Calculated properties

[HSE] MgB4 (space group Pnma, no. 62), (100)-plane biaxial strain: +2.4%: theoretical smallest direct gap = 1.238 eV, directionally averaged hole effective mass (harmonic mean) = 0.352 m_0, ΔE vs. the undeformed cell = 11.21 meV/atom, average in-plane stress (σ_xx + σ_yy)/2 (tensile > 0) = 8.360 GPa
[r2SCAN+D3(BJ)+SOC] IrBiS (space group P213), -2.4% uniaxial strain along [001] (remark: doubtful): directionally averaged hole effective mass (harmonic mean) = 0.383 m_0
[HSE] BaPb4Te5 (space group Immm, no. 71): theoretical smallest direct gap = 1.710 eV
[r²SCAN] YSc2BN4 (space group Pmmm, no. 47): electron effective mass = 0.31 m_0
[HSE12] Fe6InSb (space group P4/mmm, no. 123), (001)-plane biaxial strain: +1.2% (remark: doubtful): atomic volume = 15.0 Å³/atom
[PBEsol+DMFT] CrPt6Cu (space group I4/mmm, no. 139): long-time d-shell moment in the paramagnet (maximum over sites) = 3.400 μB, largest instantaneous d-shell moment m_inst = 3.675 μB
[r²SCAN] ordered PbS0.25Se0.5Te0.25 (space group C2/m, no. 12), (001)-plane biaxial strain: -1.5%: electron effective mass = 0.15 m_0
[LDA] CoNi2Zn (space group P4/mmm, no. 123) (remark: without LO-TO splitting): ω_max(Γ) = 293 cm^-1
[PET-OMat-S (machine-learned potential)] Ir8Ni3 (space group C2/m), +1.5% uniaxial strain along [001], other dimensions held: ΔE vs. the undeformed cell = 4.125 meV/atom, σ_uniaxial (tensile > 0) = 6.345 GPa
[PET-OMat-S (machine-learned potential)] CrIr3 (space group Pm-3m): Voigt–Reuss–Hill shear modulus = 203.5 GPa, Young's modulus (Voigt–Reuss–Hill average) = 501.1 GPa, elastic stiffness coefficient c11 = 503.3 GPa, elastic stiffness coefficient c12 = 214.2 GPa, elastic stiffness coefficient c44 = 255.9 GPa, Voigt-Reuss-Hill Poisson ratio ν_VRH = 0.231
[r²SCAN] ordered Ga0.5Al1.5NAs (space group Cm, no. 8): atomic volume = 15.7 Å³/atom
[GGA-PBEsol] LuSi2 (space group I4_1/amd, no. 141): electronic DOS in a window of about ±0.2 eV centered on the Fermi energy = 0.350 states/eV per atom
[r2SCAN+rVV10] rhombohedral graphite (C) (space group R-3m), +1% uniaxial strain along [0001]: unit cell dimension a = 2.457 Å, unit cell dimension c = 10.13 Å, ρ_calc = 2.260 g/cm3, average nearest-neighbour interatomic distance = 1.419 Å, minimum first-shell coordination distance d_min of C = 1.419 Å, longest center-to-vertex distance in the C coordination polyhedron = 1.419 Å [measured: unstrained C (graphite, rhombohedral (β), R-3m): a = 2.46, c = 10.1 Å (hexagonal axes); unstrained C (phase not stated): density 3.5 g/cm³ (293 K, higher of two allotrope values)]
[GGA-PBE] NdNiAg4In (space group Pnma, no. 62): atomic volume = 20.0 Å³/atom
[r2SCAN+D3(BJ)] AgSb2Br12 (space group P-1), -1.2% biaxial strain in the (001) plane: atomic volume = 30.3 Å³/atom
[SCAN+rVV10] CaMg2Ir (space group Cmcm, no. 63), (001)-plane biaxial strain: +1%: electronic DOS in a window of about ±0.2 eV centered on the Fermi energy = 0.394 states/eV per atom
[HSE] chalcopyrite CuAlTe2, (001)-plane biaxial strain: +1.5%: electron effective mass = 0.14 m_0
[HSE] ordered Mg0.5Zn0.5Ge0.5Si0.5As2 (space group I-4, no. 82), ε = +2.4% along [110], all other strain components zero: theoretical band gap = 1.54 eV
[PET-OMAD-S (machine-learned potential)] ordered ZnSiSb0.5P0.5As (space group C2, no. 5) (remark: without LO-TO splitting): ω_max(Γ) = 446 cm^-1
[r2SCAN+D3(BJ)] Si2HCl5 (space group P2_1/c, no. 14), at 1.5 gigapascals: longest center-to-vertex distance in the Cl coordination polyhedron = 2.045 Å, ΔV/V = -12.17 %
[GGA-PBEsol] Ti4FeAl5 (space group P4/mmm, no. 123): R at 589 nm = 53.13 %, 589 nm refractive index = 3.283, optical constant k at λ = 589 nm = 3.110, 193 nm refractive index = 1.779, optical constant k at λ = 193 nm = 2.674
[RPA@r2SCAN] PtB (space group R-3m, no. 166): ΔE_f = -0.14 eV atom⁻¹
[r²SCAN] LaBiSc2O6 (space group Pmn21): ρ_calc = 6.668 g/cm3, average nearest-neighbour interatomic distance = 2.149 Å, unit cell dimension a = 8.085 Å, b = 5.853 Å, unit cell dimension c = 5.619 Å, average Sc-site bond length (6 nearest neighbors) = 2.123 Å
[rSCAN] Ti4AlC2Se (space group P-6m2, no. 187): electronic DOS in a window of about ±0.2 eV centered on the Fermi energy = 0.250 states/eV per atom